{"formula": "OsIrSiP7", "sg": "Pc", "xc": "r²SCAN", "density [g/cm³]": 6.62, "energy above competing phases [meV/atom]": 49, "cohesive energy [eV/atom]": 4.87}
{"formula": "CoLaN2", "sg": "P4/nmm, no. 129", "xc": "r²SCAN", "volume [Å³/atom]": 13}
{"formula": "MoLi2Te2", "sg": "R-3c, no. 167", "case": "(01-12)-oriented surface", "xc": "r2SCAN+rVV10", "remark": "perhaps lowered by a distortion", "surface energy [J/m2]": 0.3}
{"formula": "Re3VTa2", "sg": "P6_3/mmc, no. 194", "xc": "r²SCAN", "shear modulus [GPa]": 78, "Young's modulus [GPa]": 215}
{"formula": "Gd2MgZrO6", "sg": "P21/c", "case": "(11-2) surface, against: GaAs", "xc": "band alignment (HSE06, as a correction to r2SCAN)", "barrier for electrons from GaAs by HSE06 [eV]": 2.44, "barrier for holes from GaAs by HSE06 [eV]": 2.35, "limiting barrier from GaAs by HSE06 at the most stable face [eV]": 2.35}
{"formula": "MnCr3O6", "sg": "P21", "case": "(001) surface", "xc": "the study of adsorption in HSE06 (starting from r2SCAN's structures)", "adsorption energy of H by HSE06 [eV]": -0.34}
{"formula": "NiCuF6", "sg": "P-1, no. 2", "xc": "HSE06", "density [g/cm³]": 4.40}
{"formula": "NaKCsBP2", "sg": "P4/nmm, no. 129", "xc": "r²SCAN", "magnetic moment [μB/atom]": 0.0}
{"formula": "Zr2AsN2", "sg": "P-3m1, no. 164", "xc": "r²SCAN", "bulk modulus [GPa]": 146}
{"formula": "Pd7Fe2", "sg": "P-31m, no. 162", "xc": "r²SCAN", "volume [Å³/atom]": 14}
{"formula": "Pd4CsTe2", "sg": "Cmmm, no. 65", "xc": "r²SCAN", "magnetic moment [μB/atom]": 0.0}
{"formula": "Ca2RbAsI2", "sg": "P-3m1, no. 164", "xc": "HSE06", "calculated band gap [eV]": 2.4}
{"formula": "zinc-blende LaN", "xc": "HSE06", "calculated least direct gap [eV]": 3.20, "calculated band gap with spin-orbit coupling [eV]": 2.08}
{"formula": "InRu3Sc4", "sg": "P4/mmm, no. 123", "xc": "r²SCAN", "density [g/cm³]": 7.04, "energy above competing phases [meV/atom]": 23, "cohesive energy [eV/atom]": 5.28, "states at Fermi level [per eV per atom]": 0.53}
{"formula": "Zn2BeSe3", "sg": "Cmc21", "case": "Sb on Se's site", "xc": "the study of a defect (r2SCAN, against HSE06's band edges, with one trapped carrier's self-interaction removed)", "defect's formation energy in mid-gap, under the growth that favours it [eV]": 1.09}
{"formula": "Hf2Si3Se", "sg": "Cmcm, no. 63", "xc": "r2SCAN+rVV10", "magnetic moment [μB/atom]": 0.0}
{"formula": "Sc2RbOTe2", "sg": "P4/mmm, no. 123", "case": "(001)-oriented surface", "xc": "r²SCAN", "surface energy [J/m2]": 0.3}
{"formula": "Li2MgSiTe2Se2", "sg": "Pc", "xc": "r²SCAN", "shear modulus [GPa]": 14, "Young's modulus [GPa]": 36}
{"formula": "Cu2MgSiSe3S", "sg": "Cm", "case": "As on Se's site", "xc": "r2SCAN, against HSE06's band edges", "defect's deepest level, from the nearer band edge [eV]": 0.73, "defect's acceptor level, above the valence-band top [eV]": 0.73, "defect's classical barrier to capture [eV]": 2.60, "peak energy of the acceptor's emission [eV]": 1.32}
{"formula": "BiSiAsO5", "sg": "P-1, no. 2", "xc": "r²SCAN", "density [g/cm³]": 4.49, "energy above competing phases [meV/atom]": 66, "cohesive energy [eV/atom]": 4.91}
{"formula": "OsLa", "sg": "P6_3/mmc, no. 194", "case": "(20-21)-oriented surface", "xc": "LDA", "surface energy [J/m2]": 1.5}
{"formula": "GaSi4Te", "sg": "R3m, no. 160", "xc": "HSE06", "calculated band gap [eV]": 1.1}
{"formula": "AlOsThH2", "sg": "P6_3/mmc, no. 194", "xc": "r²SCAN", "bulk modulus [GPa]": 130}
{"formula": "Al2CaLi4", "sg": "I4/mmm, no. 139", "xc": "r²SCAN", "density [g/cm³]": 1.52, "energy above competing phases [meV/atom]": 26, "cohesive energy [eV/atom]": 2.36, "states at Fermi level [per eV per atom]": 0.29}
{"formula": "Nd12ScMg45", "sg": "R-3m", "xc": "r²SCAN", "formation energy [eV/atom]": -0.1}
{"formula": "beta-Mo3Fe2O12", "xc": "r²SCAN", "density [g/cm³]": 3.51, "energy above competing phases [meV/atom]": -4, "cohesive energy [eV/atom]": 5.51}
{"formula": "CoFeSi", "sg": "Pnma, no. 62", "xc": "r²SCAN", "volume [Å³/atom]": 11}
{"formula": "IrNi4B3", "sg": "I4/mcm, no. 140", "xc": "r²SCAN", "formation energy [eV/atom]": -0.1}
{"formula": "NiSc2Si6", "sg": "Cmmm, no. 65", "case": "(130)-oriented surface, non-spin-polarized", "xc": "r²SCAN", "work function [eV]": 4.8}
{"formula": "Ga12Ba32O", "sg": "P1, no. 1", "xc": "r²SCAN", "volume [Å³/atom]": 43}
{"formula": "Zn4CuBa4Cs2Ge5Si24", "sg": "I-4, no. 82", "xc": "r²SCAN", "magnetic moment [μB/atom]": 0.0}
{"formula": "In2AuKSeS3", "sg": "P3m1, no. 156", "case": "(01-12)-oriented surface", "xc": "r2SCAN+rVV10", "surface energy [J/m2]": 0.4}